With LC-ωPBE, we obtain for tetragonal CuZnHgBSe₄ (I4̄) (+1% strain along the [100] axis, no transverse cell relaxation) a calculated lowest direct bandgap of 5.749 eV.
Calculations on triclinic Ga₄TeSeS₂ (P1) with HSE06+D3 yield a calculated lowest direct bandgap of 1.907 eV.
Calculations on tetragonal Bi₃S₃O₂ (I4/mmm) with GW (G₀W₀@HSE06) yield a calculated lowest direct bandgap of 1.022 eV.
With DFT-HSE06, we obtain for monoclinic CuAgSbO₃ (Pc) (under 10 GPa) a calculated lowest direct bandgap of 2.709 eV.